Crystal & Space group & Case & Theory & Remark & Result & experimental value \\
\hline
LaO$_{3}$Sr$_{2}$ & C2/m, #12 & - & DFT-r2SCAN & - & ΔH$_{f}$ -2.97 eV per atom & - \\
Cd$_{2}$FeS$_{9}$SnZn$_{5}$ & Cm, #8 & - & DFT-r2SCAN & - & calculated band gap 0.72 eV & - \\
Ir$_{2}$BiO$_{7}$ & P4$_{1}$22 & - & r2SCAN+rVV10 & the magnetic order is undecided & largest atomic magnetic moment 0.34 μB; μ_0M_s 0.05 T; unsigned degree of spin polarisation at E$_{F}$ 1 %; energy by which FM order is favored over the best competing order -2 meV per magnetic atom & - \\
MgPdSb$_{2}$ & P6$_{3}$mc, #186 & nonmagnetic calculation & r2SCAN+rVV10 & - & ΔH$_{f}$ -0.31 eV per atom & - \\
Au$_{2}$CaMo$_{4}$ & Pmma, #51 & - & DFT-r2SCAN & - & ρ 10.62 g/cm3; energy above the convex hull of competing phases 207 meV per atom; cohesive energy per atom 4.61 eV per atom; D(E$_{F}$) 0.64 per eV per atom & - \\
Ca$_{2}$FeO$_{6}$Tc & R-3, #148 & - & r2SCAN+U & - & ΔH$_{f}$ -2.43 eV per atom & - \\
perovskite strontium chromite & - & - & DFT-r2SCAN & - & shear modulus G 114 GPa; elastic modulus 286 GPa & - \\
Ga$_{6}$Se & P4/mmm, #123 & - & DFT-r2SCAN & - & ΔH$_{f}$ 0.12 eV per atom & - \\
Fe$_{2}$Mg$_{2}$Se$_{5}$ & P-3m1, #164 & - & r2SCAN+rVV10 & - & energy gain of noncollinear order over the lowest collinear state 24.5 meV per magnetic atom; energy gain of noncollinear order at fixed geometry 32.4 meV per magnetic atom; energy lowering from the most stable planar or collinear to a non-coplanar spin structure 0.0 meV per magnetic atom; energy lowering from the trial's own spin structure to the most stable one found, whether collinear or non-collinear 24.5 meV per magnetic atom; relative spin angle θ for the closest neighbors that are not collinear 120 °; net moment per magnetic atom from an unconstrained noncollinear calculation 0.00 μB & - \\
FeNaO$_{3}$ & Cmcm, #63 & - & DFT-r2SCAN & - & average volume per atom 9.8 Å3/atom & - \\
Mn5GeB2 & I4/mcm & (001) surface & DFT-r2SCAN & - & WF 4.60 eV & - \\
BaNi$_{3}$Ta$_{5}$ & Cmme, #67 & - & DFT-r2SCAN & the magnetic order is undecided & largest atomic magnetic moment 0.18 μB; μ_0M_s 0.03 T; unsigned degree of spin polarisation at E$_{F}$ 6 %; energy by which FM order is favored over the best competing order 0.0 meV per magnetic atom & - \\
BeCN$_{2}$ & Pnma, #62 & - & DFT-r2SCAN & - & bulk modulus 192 GPa & - \\
Nd2Fe3CoSi4 & C222 & - & DFT-r2SCAN & - & shear modulus G 71 GPa; elastic modulus 174 GPa & - \\
Re$_{2}$Si & Fddd, #70 & - & DFT-r2SCAN & - & ΔH$_{f}$ -0.09 eV per atom & - \\
Ag$_{5}$F$_{16}$K$_{3}$ & P422, #89 & - & DFT-r2SCAN & - & ΔH$_{f}$ -1.78 eV per atom & - \\
Fe$_{8}$Nb$_{3}$Zr & P-4m2, #115 & (110) facet & DFT-r2SCAN & - & γ$_{surf}$ 2.71 J m-2 & - \\
Re3Si & R-3c & - & DFT-PBEsol & - & ΔH$_{f}$ 0.08 eV per atom & Re3Si (phase not stated): formation enthalpy = -51.7 kJ/mol (298 K) \\
ordered CrSn$_{0.5}$Ge$_{0.5}$ & P-3m1, #164 & - & DFT-r2SCAN & - & ΔH$_{f}$ 0.04 eV per atom & - \\
H$_{11}$N$_{30}$ReSi$_{18}$ & P1, #1 & - & DFT-r2SCAN & - & ΔH$_{f}$ -0.93 eV per atom & - \\
SiSrZr & Pmmn, #59 & - & DFT-r2SCAN & - & average volume per atom 28.5 Å3/atom & - \\
F$_{8}$RuZr & P-1, #2 & - & r2SCAN+rVV10 & - & total magnetic moment per atom 0.00 Bohr magnetons per atom & - \\
BaN$_{2}$Ni$_{2}$ & I4/mcm, #140 & (114) facet & DFT-r2SCAN & - & WF 2.30 eV & - \\
CoN$_{3}$Sr$_{4}$ & C2/m, #12 & - & DFT-r2SCAN & the magnetic order is undecided & largest atomic magnetic moment 1.87 μB; μ_0M_s 0.00 T; unsigned degree of spin polarisation at E$_{F}$ 0.00 %; energy by which FM order is favored over the best competing order -3 meV per magnetic atom & - \\
N$_{8}$Ti$_{5}$V & F-43m, #216 & - & DFT-r2SCAN & - & total magnetic moment per atom 0.00 Bohr magnetons per atom & - \\
MoO$_{5}$Sr$_{2}$ & P2$_{1}$/c, #14 & - & r2SCAN+rVV10 & - & calculated band gap 2.19 eV & - \\
SeO & P1 & - & r2SCAN+rVV10 & - & ΔH$_{f}$ -0.52 eV per atom & - \\
GaSi$_{3}$ & P-1, #2 & - & DFT-r2SCAN & - & ΔH$_{f}$ 0.03 eV per atom & - \\
Ce$_{3}$ErEuN$_{5}$ & P-1, #2 & - & DFT-r2SCAN & - & ρ 8.47 g/cm3; energy above the convex hull of competing phases 14 meV per atom; D(E$_{F}$) 0.81 per eV per atom & - \\
MgN$_{3}$ScZr & Cmcm, #63 & - & DFT-r2SCAN & - & total magnetic moment per atom 0.00 Bohr magnetons per atom & - \\
Co$_{4}$Ge$_{3}$Mg$_{3}$ & I4/mmm, #139 & - & DFT-r2SCAN & - & average volume per atom 14.8 Å3/atom & - \\
ThCr2Si2-type As$_{2}$BaRh$_{2}$ & - & - & DFT-r2SCAN & - & shear modulus G 42 GPa; elastic modulus 107 GPa & - \\